First-principles data

SrAg₃Ga₂ [P6/mmm] was studied in HSE06, where its heat of formation equals -0.24 eV per atom. Within PET-MAD-S 1.6 (machine-learned potential), Rb₂Cd₂PBi [P4mm] is found to have a heat of formation of -0.43 eV per atom. Within PBEsol, TaRuSi [Pnma] is found to have a heat of formation of -0.70 eV per atom. Within PBEsol, EuCa₂Sn₄ [Immm] is found to have a heat of formation of -0.60 eV per atom. SrNiP6 [C2/m] was studied in SOGGA, where its heat of formation equals -0.36 eV per atom. K₃Tl₂AuO₂Te [P4̄m2] was studied in HSE06, where its heat of formation equals -0.77 eV per atom. Within N12, ZrO₂ (zirconia) [Pbcn] is found to have a heat of formation of -3.40 eV per atom. Experiment gives ZrO2 (monoclinic, P21/c) a formation enthalpy of -258.1 kcal/mol. ordered Mg₀.₂Cd₀.₈S₀.₈Se₀.₂ [Imm2] was studied in PBEsol, where its heat of formation equals -0.76 eV per atom. PbSi₆C₃Ge₄ [Imm2] was studied in PET-OMAD-S (machine-learned potential), where its heat of formation equals 0.32 eV per atom. Within PET-OMat-S (machine-learned potential), W₄IrPt₃ [Fmm2] is found to have a heat of formation of -0.27 eV per atom. FePtAuCu [I4̄m2] was studied in MACE-MPA-0 (machine-learned potential), where its heat of formation equals -0.06 eV per atom. Within PET-OMat-S+D3(BJ) (machine-learned potential), Bi₃InS₆ [R3̄m] (R3̄m-ordered, unlike-pair fraction 0%) is found to have a heat of formation of -0.51 eV per atom.